| Formula | Case | Method | Remark | HOMO energy relative to the polar Pca2_1 film, anion-aligned [eV] | Conduction-band offset relative to the polar Pca21 film (anion-aligned) [eV] |
|---|---|---|---|---|---|
| magnesium-doped HfO₂ in the polar Pca2_1 phase, Mg on 6.25% of cation sites with compensating V_O on 3.12% of O sites | Hf₃₀Mg₂O₆₂ SQS supercell, one configuration, matched to the polar phase's (001) plane at -2% biaxial strain, own lowest-energy orientation | HSE06 on r²SCAN+rVV10 geometries | not checked against measurements | -0.09 | -0.16 |
| N-doped monoclinic Hf₀.₅Zr₀.₅O₂ (P21/c) with N on 3.12% of anion sites and charge-compensating vacancies on 1.56% of O sites | Hf₁₆Zr₁₆O₆₁N₂ SQS supercell, one configuration, matched to the polar phase's (111) plane at -2% biaxial strain, own lowest-energy orientation | HSE06 on r²SCAN+rVV10 geometries | not checked against measurements; the monoclinic phase is strongly distorted | 0.10 | 0.24 |
| zinc-doped Hf₀.₅Zr₀.₅O₂ in the polar Pca2_1 phase, Zn on 3.12% of cation sites with compensating V_O on 1.56% of O sites | Zr₁₆Hf₁₅ZnO₆₃ SQS supercell, one configuration, matched to the polar phase's (001) plane at 0% biaxial strain, own lowest-energy orientation | HSE06 on r²SCAN+rVV10 geometries | not checked against measurements | 0.00 | 0.00 |
| tetragonal (P42/nmc) ZrO2 with Sr on 6.25% of the cation sites and compensating vacancies on 3.12% of the O sites | clamped to the polar phase's (001) plane at 0% biaxial strain, in its own lowest orientation, one quasi-random Zr30Sr2O62 cell | HSE06 on r²SCAN+rVV10 geometries | not checked against measurements; the tetragonal cell is distorted, and is tetragonal only on average | -0.09 | 0.41 |
| tetragonal (P42/nmc) phase of Hf₀.₅Zr₀.₅O₂ doped with Er on 6.25% of cation sites, with 1.56% of the O sites vacant for charge compensation | Hf₁₅Zr₁₅Er₂O₆₃ SQS supercell, one configuration, matched to the polar phase's (001) plane at 0% biaxial strain, own lowest-energy orientation | HSE06 on r²SCAN+rVV10 geometries | not checked against measurements; the tetragonal cell is distorted, and is tetragonal only on average; 4f levels left out | -0.09 | 0.78 |
| antipolar orthorhombic (Pbca) Hf0.5Zr0.5O2 with Ba on 3.12% of the cation sites and compensating vacancies on 1.56% of the O sites | clamped to the polar phase's (001) plane at -2% biaxial strain, in its own lowest orientation, one quasi-random Zr16Hf15BaO63 cell | HSE06 on r²SCAN+rVV10 geometries | not checked against measurements | -0.18 | -0.13 |
| Hf₀.₅Zr₀.₅O₂ in the monoclinic P21/c phase | Hf₁₆Zr₁₆O₆₄ SQS supercell, one configuration, matched to the polar phase's (011) plane at +3% biaxial strain, own lowest-energy orientation | HSE06 on r²SCAN+rVV10 geometries | not checked against measurements | -0.07 | -0.20 |
| lutetium-doped ZrO₂, antipolar orthorhombic phase (Pbca), 6.25% of cation sites doped, 1.56% of oxygen sites vacant as compensation | Zr₃₀Lu₂O₆₃ SQS supercell, one configuration, matched to the polar phase's (001) plane at +2% biaxial strain, own lowest-energy orientation | HSE06 on r²SCAN+rVV10 geometries | not checked against measurements | -0.08 | 0.03 |
| tetragonal (P42/nmc) phase of ZrO₂ doped with Zn on 3.12% of cation sites, with 1.56% of the O sites vacant for charge compensation | Zr₃₁ZnO₆₃ SQS supercell, one configuration, matched to the polar phase's (111) plane at -2% biaxial strain, own lowest-energy orientation | HSE06 on r²SCAN+rVV10 geometries | not checked against measurements | -0.18 | 0.34 |
| lutetium-doped HfO₂, antipolar orthorhombic phase (Pbca), 6.25% of cation sites doped, 1.56% of oxygen sites vacant as compensation | Hf₃₀Lu₂O₆₃ SQS supercell, one configuration, matched to the polar phase's (001) plane at 0% biaxial strain, own lowest-energy orientation | HSE06 on r²SCAN+rVV10 geometries | not checked against measurements | -0.09 | 0.00 |
| tetragonal polymorph of Hf₀.₅Zr₀.₅O₂ (P42/nmc) with 6.25% of its cation sites taken by La and 6.25% by Ta | Hf₁₄Zr₁₄La₂Ta₂O₆₄ SQS supercell, one configuration, matched to the polar phase's (001) plane at 0% biaxial strain, own lowest-energy orientation | HSE06 on r²SCAN+rVV10 geometries | not checked against measurements; the tetragonal cell is distorted, and is tetragonal only on average | -0.05 | 0.12 |
| antipolar orthorhombic (Pbca) Hf0.5Zr0.5O2 with Sn on 6.25% of the cation sites | clamped to the polar phase's (111) plane at -2% biaxial strain, in its own lowest orientation, one quasi-random Hf15Zr15Sn2O64 cell | HSE06 on r²SCAN+rVV10 geometries | not checked against measurements | -0.13 | -0.07 |